compound & space group & system & method & remark & result & measured \\
\hline
tetragonal ordered Si$_{0.75}$Sn$_{0.25}$ & P$\bar{4}$m2, no. 115 & As-for-Si substitution (As$_\text{Si}$) (next to 4 Si), doped at 1 in 24, biaxially strained by +1.6% in the (001) plane & DFT-PBE & - & unit cell dimension a 4.128 Å; length of lattice vector c 5.713 Å; mean dopant-site bond length (CN = 4) 2.514 Å; relative change in volume per atom -0.122 % & - \\
rhombohedral ordered Sc$_{0.5}$In$_{0.5}$N & R$\bar{3}$m, no. 166 & Al-for-Sc substitution (Al$_\text{Sc}$), 1 out of 7 & DFT-PBEsol & - & calculated largest energy gap near the Fermi level 1.784 eV; calculated energy of the lowest unoccupied state relative to the highest occupied state 1.784 eV & - \\
cubic ordered PbTe$_{0.25}$Se$_{0.75}$ & Pm$\bar{3}$m, no. 221 & - & DFT (LDA) & doubtful & shear modulus (VRH average) 32.89 GPa; Young's modulus (Voigt–Reuss–Hill average) 82.77 GPa; Hill-averaged Poisson ratio 0.258; v$_{L}$ (polycrystal) 3.396 km/s; v$_{t}$ (polycrystal) 1.938 km/s; elastic Debye temperature θ$_{D}$ 210.4 K & - \\
rhombohedral Cu$_{4}$Al$_{3}$ & R$\bar{3}$m, no. 166 & - & DFT-r2SCAN & - & DOS within ~0.4 eV of E$_{F}$ 0.299 states/eV per atom & - \\
Co3Ir & P63/mmc & Pd substituting for Ir, 1 in 6 & LAK & - & DOS within ~0.4 eV of E$_{F}$ 0.721 states/eV per atom; electron spin polarization in an energy window around E$_{F}$ -64.47 %; net μ$_{spin}$ per cell 40.11 μB; highest spin magnetic moment among all atomic sites 2.058 μB & - \\
rhombohedral MgCdAl$_{3}$InS$_{8}$ & R3m, no. 160 & - & DFT-r2SCAN & - & ρ$_{calc}$ 3.485 g cm⁻³; ⟨d$_{NN}$⟩ 2.450 Å; unit cell dimension a 7.292 Å; length of lattice vector c 18.28 Å; average distance from In to its 6 nearest neighbors 2.593 Å; average distance from Al to its 6 nearest neighbors 2.443 Å & - \\
tetragonal MgGaN & P4/nmm, no. 129 & - & DFT-PBEsol & without LO-TO splitting & ω$_{max}$(Γ) 753 cm^-1 & - \\
trigonal MnI$_{2}$ & P$\bar{3}$m1, no. 164 & - & rev-vdW-DF2 & not the ground state & unit cell dimension a 4.101 Å; length of lattice vector c 6.775 Å; ρ$_{calc}$ 5.196 g cm⁻³; ⟨d$_{NN}$⟩ 2.890 Å; average layer spacing d$_{avg}$ 6.775 Å & a = 4.16, c = 6.82 Å (CdI2 type), density 5.04 g/cm³ (hexagonal, 298 K) \\
rhombohedral CoAlO$_{3}$(0001) slab & R$\bar{3}$, no. 148 & 17.1 Å thick & DFT-PBEsol & - & ⟨d$_{NN}$⟩ 1.838 Å; slab thickness between the outermost nuclei 15.10 Å; shortest nearest-neighbor distance 1.745 Å & - \\
monoclinic SnGeSe$_{2}$S$_{2}$ & C2, no. 5 & - & DFT-PBEsol & - & CBM effective mass 0.24 m_e & - \\
triclinic ordered Sn$_{0.25}$Ge$_{0.125}$Si$_{0.625}$ & P1, no. 1 & - & PET-OMAD-S (machine-learned potential) & - & compression modulus 68 GPa & - \\
BaAg5 & P6/mmm & - & DFT-PBEsol & doubtful & DOS within ~0.4 eV of E$_{F}$ 0.427 states/eV per atom & - \\